{"compound": "Na2MgSi5O12", "space_group": "P2/c, #13", "system": "mobile electrons", "method": "r²SCAN with spin–orbit coupling", "S at carrier concentration 1e+18 cm⁻³ and T = 900 K [μV K⁻¹]": -533, "S at carrier concentration 1e+19 cm⁻³ and T = 900 K [μV K⁻¹]": -336, "S at carrier concentration 1e+20 cm⁻³ and T = 900 K [μV K⁻¹]": -155}